A Cu-on-Ge substitution in rutile GeO2 (charge -2, spin 1/2, about C2h symmetry, nucleus: Ge with 6 O at 1.83 to 1.96 Å, 3.38 Å from the atom with the most spin, mean of 2 alike) was studied in DD-PBE0 on HSE06 geometries (remark: the sign means little, as η is near 1), where its ⁷³Ge quadrupolar coupling constant equals -9.94 MHz.